Computed values

Si(100)-(2×1), with one H on each dimer atom versus amorphous SiO2 with 4.1 OH per nm², initial uptake of HfCl4 after the inhibitor (dimethylamino)trimethylsilane (100 Pa; a full layer wherever it stays), precursor at 10 Pa by transition-state theory on r²SCAN+rVV10 (no better than guessing on published processes) (remark: this method missed its lab check on sticking probabilities; first steps on ideal surfaces, not a film's selectivity; one patch of a glass that a learned potential made; the limits are for a further step that takes 1 s or no time; the slab has a lower form; this approach missed its lab check on selectivity; uptake on SiO2 may be too high) -> lower-limit uptake-rate ratio of hydrogen-passivated silicon to SiO₂ at 150 °C (log10 scale) -6.4, lower-limit uptake-rate ratio of hydrogen-passivated silicon to SiO₂ at 250 °C (log10 scale) -5.1, upper bound on log10 of the ratio of the uptake rate on H-terminated Si to that on SiO₂ at 150 °C 0.0, upper bound on log10 of the ratio of the uptake rate on H-terminated Si to that on SiO₂ at 250 °C 0.1